DFT-r2SCAN run on Sc2Pt2Ga3Al (Cm), neutral Sc-on-Pt antisite (next to 1 Al, 5 Ga and 3 Sc), 32-atom cell, from the pure elements finished: defect formation energy = 3.65 eV
r²SCAN+rVV10 run on tetragonal NiAg2Zn5 (I4/mmm), neutral vacant nickel site (Va_Ni), vs. pure elements, 32 atoms/cell finished: defect formation energy = 0.90 eV
SevenNet-0 (machine-learned potential) run on orthorhombic ordered Si0.5Ge0.375Sn0.125 (Cmm2), neutral vacant silicon site (Va_Si) (next to 2 Ge and 2 Si), vs. pure elements, 32 atoms/cell finished: defect formation energy = 1.67 eV
PET-OMat-S (machine-learned potential) run on MgCdSSe (Cm), neutral Se vacancy (next to 3 Cd and 1 Mg), 36-atom cell, from the pure elements finished: defect formation energy = 2.73 eV
r²SCAN+SOC run on tetragonal MoPd6Zn (P4/mmm), neutral vacant molybdenum site (Va_Mo), vs. pure elements, 32 atoms/cell finished: defect formation energy = 1.08 eV
DFT-HSE06 run on trigonal Sr3RhIn3Sn2 (P31m), neutral vacant indium site (Va_In), vs. pure elements, 27 atoms/cell (remark: doubtful: it includes the strain energy of another functional's geometry) finished: defect formation energy = 1.44 eV
MACE-MPA-0 (machine-learned potential) run on orthorhombic MnBiS2Cl (Pnma), neutral antisite sulfur on the bismuth sublattice (S_Bi), vs. pure elements, 40 atoms/cell (remark: not the ground state) finished: defect formation energy = 2.06 eV
AM05 run on MgWPd6 (P4/mmm), neutral Mg-on-Pd antisite (next to 2 Mg, 8 Pd and 2 W), 32-atom cell, from the pure elements (remark: doubtful: it includes the strain energy of another functional's geometry) finished: defect formation energy = 0.42 eV
SevenNet-0 (machine-learned potential) run on Sr2Cu3NiAs4 (P-4m2), neutral As vacancy (site 2 of 3), 30-atom cell, from the pure elements finished: defect formation energy = 0.48 eV
DFT-HSE06 run on tetragonal ScCu4ZnAl2 (P4/mmm), neutral antisite copper on the scandium sublattice (Cu_Sc), vs. pure elements, 32 atoms/cell (remark: doubtful: it includes the strain energy of another functional's geometry) finished: defect formation energy = 1.00 eV
r²SCAN+SOC run on Nb12PtSn3 (Pmmm), neutral Nb vacancy (site 1 of 5), 32-atom cell, from the pure elements finished: defect formation energy = 2.38 eV
DFT-HSE06 run on orthorhombic Rb2Mg3GeP4 (C222), neutral hydrogen interstitial (H_i), vs. pure elements, 30 atoms/cell (remark: doubtful: it includes the strain energy of another functional's geometry) finished: defect formation energy = 1.03 eV
PET-OMat-S (machine-learned potential) run on TaNbW2Co12 (P3m1), neutral W vacancy (site 1 of 2), 48-atom cell, from the pure elements finished: defect formation energy = 3.73 eV
MACE-MPA-0 (machine-learned potential) run on Ca2Mg5Y (I4/mmm), neutral Ca vacancy, 32-atom cell, from the pure elements finished: defect formation energy = 1.16 eV
rev-vdW-DF2 run on GaB2P3 (P3m1), neutral P vacancy (site 6 of 6), 48-atom cell, from the pure elements (remark: doubtful: it includes the strain energy of another functional's geometry) finished: defect formation energy = 4.74 eV
DFT-PBEsol run on triclinic HfTa4Nb2C7 (P-1), neutral antisite hafnium on the niobium sublattice (Hf_Nb), vs. pure elements, 28 atoms/cell finished: defect formation energy = -0.84 eV
DFT-PBEsol run on tetragonal Mo4Cr (I4/m), neutral vacant molybdenum site (Va_Mo), Mo-rich limit, 25-atom supercell finished: defect formation energy = 2.91 eV
DFT-HSE06 run on tetragonal Sc4BiSb2 (I-42d), neutral vacant antimony site (Va_Sb), vs. pure elements, 28 atoms/cell (remark: doubtful: it includes the strain energy of another functional's geometry) finished: defect formation energy = 3.91 eV
DFT-r2SCAN run on rhombohedral Y8GeSe3S3 (R-3m), neutral vacant yttrium site (Va_Y) (5-fold site), vs. pure elements, 30 atoms/cell finished: defect formation energy = 2.29 eV
DFT-HSE06 run on rhombohedral Cs3Ag3P2 (R-3m), neutral hydrogen interstitial (H_i), vs. pure elements, 32 atoms/cell (remark: doubtful: it includes the strain energy of another functional's geometry) finished: defect formation energy = 1.36 eV
DFT-PBEsol run on orthorhombic Y2MnS4 (Cmc2_1), neutral vacant sulfur site (Va_S) (site 3 of 4), vs. pure elements, 28 atoms/cell (remark: not the ground state) finished: defect formation energy = 3.75 eV
DFT-r2SCAN run on orthorhombic IrCuAl2 (Cmme), neutral antisite aluminum on the copper sublattice (Al_Cu), vs. pure elements, 32 atoms/cell finished: defect formation energy = 1.41 eV
r²SCAN+D3(BJ)-ATM run on trigonal CsAgZrF6 (P312), neutral vacant cesium site (Va_Cs), vs. pure elements, 54 atoms/cell finished: defect formation energy = 5.97 eV
DFT-PBEsol run on monoclinic Ti5V3C4 (Cm), neutral vacant vanadium site (Va_V) (site 2 of 3), vs. pure elements, 36 atoms/cell finished: defect formation energy = 4.47 eV
DFT-PBEsol run on rhombohedral TiCrC (R3m), neutral vacant carbon site (Va_C), vs. pure elements, 36 atoms/cell finished: defect formation energy = 2.05 eV
r²SCAN+SOC run on Ba4Ag2O (P21/m), neutral Ba vacancy (14-fold site), 28-atom cell, from the pure elements (remark: doubtful: it includes the strain energy of another functional's geometry) finished: defect formation energy = 1.74 eV
MS1 run on rhombohedral InAl3P3Sb (R3m), neutral vacant aluminum site (Va_Al) (next to 1 P and 3 Sb), vs. pure elements, 32 atoms/cell (remark: doubtful) finished: defect formation energy = 2.50 eV
DFT-HSE06 run on tetragonal Ca2InBi5 (I4/mmm), neutral indium interstitial (In_i), vs. pure elements, 32 atoms/cell (remark: doubtful: it includes the strain energy of another functional's geometry) finished: defect formation energy = 1.25 eV
DFT-PBEsol run on orthorhombic Ga3AsSb2 (Pmm2), neutral vacant arsenic site (Va_As), vs. pure elements, 24 atoms/cell (remark: doubtful: a label or description may not fit the structure that was computed) finished: defect formation energy = 2.62 eV
DFT-r2SCAN run on SrY2Sn9 (P4/mmm), neutral Sn vacancy (site 4 of 4), 24-atom cell, from the pure elements (remark: doubtful) finished: defect formation energy = 0.46 eV
SevenNet-0 (machine-learned potential) run on rhombohedral ZrNb3C4 (R-3m), neutral antisite zirconium on the niobium sublattice (Zr_Nb) (site 1 of 2), vs. pure elements, 32 atoms/cell finished: defect formation energy = -0.73 eV
PET-OMat-S (machine-learned potential) run on monoclinic MgZn5S2Se4 (Cm), neutral vacant zinc site (Va_Zn) (site 3 of 5), vs. pure elements, 24 atoms/cell finished: defect formation energy = 3.85 eV